| compound | symmetry | functional | result | measured |
|---|---|---|---|---|
| Ag11Cu4Ta4SbTe20 | P-4 | r2SCAN+rVV10 | density 6.78 g/cm3; energy relative to the most stable decomposition products 46 meV per atom; cohesive energy per atom 3.61 eV atom⁻¹; DOS at the Fermi level 0.33 per eV per atom | - |
| In2Se5 | P212121 | r2SCAN+rVV10 | density 5.20 g/cm3; energy relative to the most stable decomposition products 31 meV per atom; cohesive energy per atom 3.14 eV atom⁻¹ | - |
| Mg3ZnSb2N6 | P21 | r2SCAN+rVV10 | density 4.86 g/cm3; energy relative to the most stable decomposition products 30 meV per atom; cohesive energy per atom 3.90 eV atom⁻¹ | - |
| CoMo3Ti4 | R-3m | r2SCAN meta-GGA | density 7.43 g/cm3; energy relative to the most stable decomposition products 98 meV per atom; cohesive energy per atom 5.14 eV atom⁻¹; DOS at the Fermi level 1.12 per eV per atom | - |
| AlMnSi | P4/nmm | r2SCAN meta-GGA | density 4.37 g/cm3; energy relative to the most stable decomposition products 40 meV per atom; cohesive energy per atom 4.11 eV atom⁻¹; DOS at the Fermi level 0.30 per eV per atom | - |
| Co8TeO32S7 | Cmm2 | HSE06 hybrid DFT | density 3.97 g/cm3; energy relative to the most stable decomposition products 35 meV per atom | - |
| dimolybdenum pentoxide (Mo2O5) | C2/m | r2SCAN+U | density 4.68 g/cm3; energy relative to the most stable decomposition products 42 meV per atom | - |
| Ta2IrFeO8 | Cmm2 | r2SCAN+U | density 9.03 g/cm3; energy relative to the most stable decomposition products 51 meV per atom; DOS at the Fermi level 0.11 per eV per atom | - |
| Ti3C2O2 | R-3m | r2SCAN meta-GGA | density 4.37 g/cm3; cohesive energy per atom 6.87 eV atom⁻¹; DOS at the Fermi level 0.105 per eV per atom | - |
| Ga2MgSiP4 | I-4 | r2SCAN meta-GGA | density 3.18 g/cm3; energy relative to the most stable decomposition products 43 meV per atom; cohesive energy per atom 3.68 eV atom⁻¹ | - |
| Pd6Ca2Si | R-3m | DFT-LDA | density 8.36 g/cm3; energy relative to the most stable decomposition products -20 meV per atom; DOS at the Fermi level 0.21 per eV per atom | - |
| V2O5 | C2/m | r2SCAN+D4 | density 3.41 g/cm3 | V2O5 (rhombic, Pmmn): density = 3.357 g/cm³ (291 K) |
| TiV2O7 | C2/c | r2SCAN meta-GGA | density 2.41 g/cm3; energy relative to the most stable decomposition products 22 meV per atom; cohesive energy per atom 6.12 eV atom⁻¹ | - |
| WGa2Ba3O9 | P-3m1 | r2SCAN meta-GGA | density 7.53 g/cm3; energy relative to the most stable decomposition products 48 meV per atom; cohesive energy per atom 5.69 eV atom⁻¹ | - |
| Al2GaAs3 | P3m1 | r2SCAN+rVV10 | density 4.26 g/cm3; energy relative to the most stable decomposition products 1 meV per atom; cohesive energy per atom 3.83 eV atom⁻¹ | - |
| Sc4Ge3 | I-43d | r2SCAN meta-GGA | density 4.69 g/cm3; energy relative to the most stable decomposition products -3 meV per atom; cohesive energy per atom 4.89 eV atom⁻¹; DOS at the Fermi level 0.11 per eV per atom | - |
| Cu3La2Sr4Ba6O6N6 | Fmmm | DFT (PBEsol) | density 5.90 g/cm3; energy relative to the most stable decomposition products 52 meV per atom; DOS at the Fermi level 0.28 per eV per atom | - |
| Cs3W2Si2N8 | Pmm2 | r2SCAN meta-GGA | density 5.38 g/cm3; energy relative to the most stable decomposition products 196 meV per atom; cohesive energy per atom 5.05 eV atom⁻¹ | - |
| Ni6YGe6 | P6/mmm | r2SCAN meta-GGA | density 8.19 g/cm3; energy relative to the most stable decomposition products 89 meV per atom; cohesive energy per atom 4.60 eV atom⁻¹; DOS at the Fermi level 0.35 per eV per atom | - |
| Pt3Ir6Ti7N3 | Pm-3m | r2SCAN meta-GGA | density 13.99 g/cm3; energy relative to the most stable decomposition products 238 meV per atom; cohesive energy per atom 6.61 eV atom⁻¹; DOS at the Fermi level 0.44 per eV per atom | - |
| GdSiO3 | P21/c | r2SCAN meta-GGA | density 4.99 g/cm3; energy relative to the most stable decomposition products 188 meV per atom; cohesive energy per atom 6.56 eV atom⁻¹ | - |
| Hg3Ge20Si3 | Pm-3n | r2SCAN meta-GGA | density 6.03 g/cm3; cohesive energy per atom 3.53 eV atom⁻¹ | - |
| ScLaSiS | Cmcm | r2SCAN meta-GGA | density 4.62 g/cm3; energy relative to the most stable decomposition products 69 meV per atom; cohesive energy per atom 5.48 eV atom⁻¹; DOS at the Fermi level 0.55 per eV per atom | - |
| Al2Si2O7 | P-1 | r2SCAN meta-GGA | density 3.22 g/cm3; energy relative to the most stable decomposition products 36 meV per atom; cohesive energy per atom 6.43 eV atom⁻¹ | Al2Si2O7 (metakaolinite): density = 2.6 g/cm³ (298 K) |